{"formula": "interstitial F near the interface of amorphous HfO2 on amorphous InGaZn4O7", "case": "1.9 Å into the amorphous HfO2 from interface 1, bonded to 3 Hf at charge +1, bonded to 4 Hf at charge -1, Fermi level at the VBM of amorphous InGaZn4O7, against F2 molecules", "xc": "HSE06", "remark": "one site in one model; not checked against measurements", "formation energy, charge state -1 [eV]": -0.34}